Crystal & Space group & Case & Method & Remark & Result \\
\hline
a-InGaZnO$_4$ with OH coverage of 6.9 nm⁻² & - & O atom (bonded to C and Al, and to Ga of the surface) of intact adsorbed AlMe2(OiPr), coverage 0.86 per nm² & HSE06 ΔSCF on r2SCAN+rVV10 geometries & not checked against measurements; one small patch, and a learned potential made the glass; the surface is metastable, as it has a lower form; a bond of the surface opens & core-level O 1s binding-energy shift (relative to O bonded to C and Al in gaseous AlMe2(OiPr)) 0.07 eV \\
quartz (silica) & #154 & H$_{\mathrm{i}}$-Sn$_{\mathrm{Si}}$ associate, charge -1, atom: O with 1 Si at 1.58 Å and 1 Sn at 2.08 Å, 1.7 Å from the defect & r2SCAN ΔSCF & such values missed their lab check & core-level O 1s binding-energy shift (relative to the perfect crystal) -3.13 eV; initial-state part of the O 1s shift (relative to the perfect crystal) -2.34 eV; final-state (screening) part of the O 1s shift (relative to the perfect crystal) -0.79 eV \\